Computed values

[LAK on r2SCAN geometries] amorphous In-Zn oxide (In:Zn = 1:2), O atom (bonded to 2 In and 2 Zn; 2.61 Å from the defect) at interstitial H (charge -1; as H on metal; nearest metals Zn at 1.6 Å, In at 2.2 Å, Zn at 2.4 Å, In at 3.1 Å and Zn at 3.1 Å) (remark: such values missed their lab check; a learned potential made the glass; usually not the lowest form at this charge): C_Q (e²qQ/h) of ¹⁷O = -2.91 MHz
[HSE06 on r2SCAN geometries] amorphous In-Zn-O with In:Zn = 1:3, O atom (bonded to 1 In and 3 Zn; 3.37 Å from the defect) at an O vacancy (charge +2; the missing O was bonded to 4 Zn; nearest metals Zn at 1.9 Å, Zn at 2.1 Å, Zn at 2.4 Å, Zn at 2.9 Å and Zn at 2.9 Å) (remark: such values missed their lab check; a learned potential made the glass): C_Q (e²qQ/h) of ¹⁷O = -2.99 MHz
[HSE06 on r2SCAN geometries] amorphous In-Ga-Zn oxide (In:Ga:Zn = 1:1:4), O atom (bonded to 1 Ga and 3 Zn; 2.43 Å from the defect) at an O vacancy with one H 4.2 Å away (charge -1; as H on metal; the missing O was bonded to 1 In and 3 Zn; the metals nearest to the vacant site are Ga at 1.5 Å, In at 1.8 Å, Zn at 2.5 Å, Zn at 2.6 Å and Zn at 3.3 Å) (remark: such values missed their lab check; a learned potential made the glass; metals trap two of the electrons, and in HSE06 such forms are almost never as stable as charge +1): C_Q (e²qQ/h) of ¹⁷O = 1.31 MHz
[DFT-r2SCAN] amorphous InGaZnO4 quenched at 3 K/ps, O atom (bonded to 3 In and 1 Ga; to 2 In and 1 Ga without the defect; 2.48 Å from the defect) at an O vacancy with one H 2.2 Å away (charge -1; as H on metal; the missing O was bonded to 2 Ga and 1 Zn; the metals nearest to the vacant site are Ga at 1.6 Å, Ga at 1.6 Å, Zn at 2.1 Å, Ga at 3.2 Å and Zn at 3.4 Å) (remark: such values missed their lab check; a learned potential made the glass; metals trap two of the electrons, and in HSE06 such forms are almost never as stable as charge +1): C_Q (e²qQ/h) of ¹⁷O = 3.96 MHz, η (EFG) = 0.60
[LAK on r2SCAN geometries] a-InGaZnO (In:Ga:Zn = 3:2:1), O atom (bonded to 3 In, 1 Ga and 1 Zn at 1.92 to 2.51 Å), sample 5, generated by quenching, no defect introduced (remark: such values missed their lab check; a learned potential made the glass): C_Q (e²qQ/h) of ¹⁷O = 2.95 MHz
[r2SCAN with semicore states] a-InGaZnO (In:Ga:Zn = 3:1:1), O atom (bonded to 2 In and 1 Zn at 1.88 to 2.13 Å), sample 8, generated by quenching, no defect introduced (remark: such values missed their lab check; a learned potential made the glass): C_Q (e²qQ/h) of ¹⁷O = 4.43 MHz
[LAK on r2SCAN geometries] a-InGaZnO (In:Ga:Zn = 2:3:1), O atom (bonded to 3 Ga; 2.89 Å from the defect) at an O vacancy holding one H (charge +1; as H on metal; the missing O was bonded to 2 In and 2 Ga; nearest metals Ga at 1.9 Å, Ga at 2.2 Å, In at 2.4 Å, In at 2.4 Å and Zn at 3.5 Å) (remark: such values missed their lab check; a learned potential made the glass): C_Q (e²qQ/h) of ¹⁷O = 5.95 MHz
[LAK on r2SCAN geometries] amorphous Ga-Zn-O with Ga:Zn = 1:5, O atom (bonded to 4 Zn at 1.90 to 1.97 Å), sample 5, generated by quenching, no defect introduced (remark: such values missed their lab check; a learned potential made the glass): C_Q (e²qQ/h) of ¹⁷O = -1.54 MHz
[DFT-r2SCAN] amorphous Ga-Zn-O with Ga:Zn = 2:1, O atom (bonded to 2 Ga and 2 Zn; 3.75 Å from the defect) at interstitial H (charge -1; as a hydroxyl; nearest metals Ga at 2.5 Å, Ga at 2.7 Å, Ga at 3.1 Å, Ga at 3.3 Å and Ga at 3.3 Å) (remark: such values missed their lab check; a learned potential made the glass; metals trap two of the electrons; includes a lasting rearrangement of the glass): C_Q (e²qQ/h) of ¹⁷O = -3.15 MHz, η (EFG) = 0.81
[LAK on r2SCAN geometries] a-InGaZnO (In:Ga:Zn = 4:1:1), O atom (bonded to 2 In and 1 Ga at 1.91 to 2.17 Å), sample 5, generated by quenching, no defect introduced (remark: such values missed their lab check; a learned potential made the glass): C_Q (e²qQ/h) of ¹⁷O = 2.96 MHz
[HSE06 on r2SCAN geometries] amorphous Ga-Zn-O with Ga:Zn = 1:1, O atom (bonded to 2 Ga and 1 Zn; 3.33 Å from the defect) at an O vacancy holding two H (charge +2; as one H on metal and a hydroxyl; the missing O was bonded to 2 Ga and 1 Zn; nearest metals Ga at 1.5 Å, Zn at 2.4 Å, Ga at 2.5 Å, Zn at 3.1 Å and Zn at 3.3 Å) (remark: such values missed their lab check; a learned potential made the glass): C_Q (e²qQ/h) of ¹⁷O = -4.50 MHz
[LAK on r2SCAN geometries] a-InGaZnO (In:Ga:Zn = 2:1:1), O atom (bonded to 4 In; 3.30 Å from the defect) at an O vacancy (charge +2; the missing O was bonded to 2 In and 1 Ga; nearest metals In at 2.0 Å, In at 2.3 Å, Ga at 2.5 Å, In at 3.1 Å and In at 3.4 Å) (remark: such values missed their lab check; a learned potential made the glass; includes a lasting rearrangement of the glass): C_Q (e²qQ/h) of ¹⁷O = 1.81 MHz